SiC (F-43m), inclusion of four hexagonally stacked layers on (111), both faces together, repeated every 55 Å by r2SCAN (remark: not checked against measurements; not converged with the faults' spacing) → calculated band-gap shrinkage 0.143 eV, VBM shift relative to the perfect crystal 0.140 eV, CBM shift relative to the perfect crystal -0.003 eV
monoclinic ZrO2 (P21/c, No. 14), F–Si defect pair (F_{O}–Si_{Zr}), charge -1, at a 4-fold site of O, C1 symmetry by RPBE at r2SCAN's lattice → average distance between the defect Si atom and 3 neighboring O atoms 1.783 Å, average distance between the defect F atom and 2 neighboring Zr atoms 2.217 Å